compound, system, functional, remark, result
CH2NH* → CH2N* + H* on the Al-terminated Al3Ti(110) surface, -, harmonic transition-state theory on optB88-vdW//rev-vdW-DF2, the same calculation in rev-vdW-DF2 missed its lab check on barriers, "log10(kf/s⁻¹) at 200 °C 6.4; log10(kf/s⁻¹) at 300 °C 7.6; log10(kf/s⁻¹) at 400 °C 8.5; common logarithm of the rate constant of the back reaction in s⁻¹ per site, at 300 °C and unit coverages 2.8; log10 of the reactive sticking coefficient at 300 °C 0.0"
surface reaction CH2C(C)CH2O* + O* ⟶ CH2C(C)CHO* + OH* on the Ru(10-15) slab, -, harmonic transition-state theory on RPBE//rev-vdW-DF2, -, "log10 of the forward reaction rate per site in s⁻¹ at unit coverages and 200 °C -4.7; log10 of the forward reaction rate per site in s⁻¹ at unit coverages and 300 °C -1.7; log10 of the forward reaction rate per site in s⁻¹ at unit coverages and 400 °C 0.4; common logarithm of the rate constant of the back reaction in s⁻¹ per site, at 300 °C and unit coverages -1.3"
decomposition of *Mo(C6H6)2 to *Mo(C6H6) and *C6H6 on NH-modified Mo(110) (NH coverage 4.6 nm⁻²), simulation cell of 1.75 nm² in the surface plane, harmonic transition-state theory on RPBE//rev-vdW-DF2, "the saddle is mainly another motion than the bond's breaking; may be too fast, as any rise to the separated fragments isn't counted; the reactant is unbound in this method, so this means little", log10(kf/s⁻¹) at 200 °C 0.4; log10(kf/s⁻¹) at 300 °C 2.6; log10(kf/s⁻¹) at 400 °C 4.1
the reaction CH3CH(CH3)NCCHNC(C)CH3* → CH3CH(CH3)NCCHN* + CH3CC* on Al/Co-terminated CoAl(110), -, harmonic transition-state theory on rev-vdW-DF2, this method missed its lab check on barriers; the program warned about an electronic state, "log10(kf/s⁻¹) at 200 °C 5.1; log10(kf/s⁻¹) at 300 °C 6.6; log10(kf/s⁻¹) at 400 °C 7.6; common logarithm of the rate constant of the back reaction in s⁻¹ per site, at 300 °C and unit coverages 5.6"
reaction Rh(cod)(Cp)* → Rh(Cp)* + cod* on Rh(111) precovered with 5.1 O per nm², "1.57 nm² cell, cod: 1,5-cyclooctadiene", harmonic transition-state theory on optB88-vdW//rev-vdW-DF2, "the same calculation in rev-vdW-DF2 missed its lab check on clean surfaces' barriers; DFT didn't follow the whole path; may be too fast, as any rise to the separated fragments isn't counted", log10(kf/s⁻¹) at 200 °C -2.8; log10(kf/s⁻¹) at 300 °C -0.2; log10(kf/s⁻¹) at 400 °C 1.7
elementary step ScI3* + H* → ScI2* + HI* on Al/Sc-terminated Al3Sc(111), -, harmonic transition-state theory on r²SCAN+rVV10//rev-vdW-DF2, "the same calculation in rev-vdW-DF2 missed its lab check on barriers; no saddle, and the path may rise further", log10 of the forward reaction rate per site in s⁻¹ at unit coverages and 200 °C -14.0; log10 of the forward reaction rate per site in s⁻¹ at unit coverages and 300 °C -9.0; log10 of the forward reaction rate per site in s⁻¹ at unit coverages and 400 °C -5.5
RuHCl3* → RuCl3* + H* on the Al-terminated RuAl(100) surface, -, harmonic transition-state theory on optB88-vdW//rev-vdW-DF2, the same calculation in rev-vdW-DF2 missed its lab check on barriers, log10(kf/s⁻¹) at 200 °C 0.6; log10(kf/s⁻¹) at 300 °C 2.9; log10(kf/s⁻¹) at 400 °C 4.6
the reaction cyclo[CH(SiCl)CHCHCHCH]* → cyclo[CH(Si)CHCHCHCH]* + Cl* on Si-terminated MnP-type RhSi(011) (axes b < a < c), -, harmonic transition-state theory on optB88-vdW//rev-vdW-DF2, the same calculation in rev-vdW-DF2 missed its lab check on barriers, "log10(kf/s⁻¹) at 200 °C 10.5; log10(kf/s⁻¹) at 300 °C 10.9; log10(kf/s⁻¹) at 400 °C 11.2; common logarithm of the rate constant of the back reaction in s⁻¹ per site, at 300 °C and unit coverages 11.7"
CCHC(CHC)CHC* fragmentation step giving CCHCCHC* + CHC* on an Co(0001) slab, -, harmonic transition-state theory on rev-vdW-DF2, this method missed its lab check on barriers, "log10(kf/s⁻¹) at 200 °C 2.2; log10(kf/s⁻¹) at 300 °C 4.2; log10(kf/s⁻¹) at 400 °C 5.6; common logarithm of the rate constant of the back reaction in s⁻¹ per site, at 300 °C and unit coverages 4.8"
COH(ads) → OH(ads) + C(ads) on Si-terminated NbSi2(10-12), -, harmonic transition-state theory on RPBE//rev-vdW-DF2, -, "log10(kf/s⁻¹) at 200 °C 5.6; log10(kf/s⁻¹) at 300 °C 6.8; log10(kf/s⁻¹) at 400 °C 7.7; common logarithm of the rate constant of the back reaction in s⁻¹ per site, at 300 °C and unit coverages -2.9"
SiClOH(ads) → SiOH(ads) + Cl(ads) on tetragonal MoSi2(110) (Mo/Si termination), -, harmonic transition-state theory on optB88-vdW//rev-vdW-DF2, the same calculation in rev-vdW-DF2 missed its lab check on barriers, "log10(kf/s⁻¹) at 200 °C 12.0; log10(kf/s⁻¹) at 300 °C 12.1; log10(kf/s⁻¹) at 400 °C 12.1; common logarithm of the rate constant of the back reaction in s⁻¹ per site, at 300 °C and unit coverages 10.0"
reaction Ti(C6H6)2* → Ti(cyclo[CCHCHCHCHCH])(C6H6)* + H* on Si-terminated C54-TiSi2(111) precovered with 15.4 Si per nm², simulation cell of 1.82 nm² in the surface plane, harmonic transition-state theory on optB88-vdW//rev-vdW-DF2, "the same calculation in rev-vdW-DF2 missed its lab check on clean surfaces' barriers; the surface itself rearranges; the barrier may be too high, as the path starts above the reactants' lowest state; the layer is metastable; the barrier may be too low, as DFT didn't follow the whole path", log10(kf/s⁻¹) at 200 °C 3.6; log10(kf/s⁻¹) at 300 °C 5.2; log10(kf/s⁻¹) at 400 °C 6.3
the reaction acac* + N2H4* → Hacac* + NH2NH* on Ir(211), "Hacac: acetylacetone (enol), acac: acetylacetonate", harmonic transition-state theory on rev-vdW-DF2, this method missed its lab check on barriers, "log10 of the forward reaction rate per site in s⁻¹ at unit coverages and 200 °C 2.8; log10 of the forward reaction rate per site in s⁻¹ at unit coverages and 300 °C 4.7; log10 of the forward reaction rate per site in s⁻¹ at unit coverages and 400 °C 6.0; common logarithm of the rate constant of the back reaction in s⁻¹ per site, at 300 °C and unit coverages 6.2"
Hf(CH3)2(a) → Hf(CH2)(CH3)(a) + H(a) on HfN(100)-Hf/N, -, harmonic transition-state theory on RPBE//rev-vdW-DF2, "the program warned about an electronic state; the barrier may be too low, as DFT didn't follow the whole path", "log10(kf/s⁻¹) at 200 °C 6.1; log10(kf/s⁻¹) at 300 °C 7.3; log10(kf/s⁻¹) at 400 °C 8.2; common logarithm of the rate constant of the back reaction in s⁻¹ per site, at 300 °C and unit coverages 5.5"
dissociation of Mo(NH)(PF3)3* into Mo(PF3)3* and NH* on Mo/N-terminated β-Mo2N(001), -, harmonic transition-state theory on optB88-vdW//rev-vdW-DF2, the same calculation in rev-vdW-DF2 missed its lab check on barriers, "log10(kf/s⁻¹) at 200 °C 7.9; log10(kf/s⁻¹) at 300 °C 8.9; log10(kf/s⁻¹) at 400 °C 9.6; common logarithm of the rate constant of the back reaction in s⁻¹ per site, at 300 °C and unit coverages 8.3"
SiFN(CH3)2(a) → SiN(CH3)2(a) + F(a) on CoSi(100)-Co/Si, -, harmonic transition-state theory on rev-vdW-DF2, this method missed its lab check on barriers, "log10(kf/s⁻¹) at 200 °C 5.2; log10(kf/s⁻¹) at 300 °C 6.5; log10(kf/s⁻¹) at 400 °C 7.4; common logarithm of the rate constant of the back reaction in s⁻¹ per site, at 300 °C and unit coverages 11.6"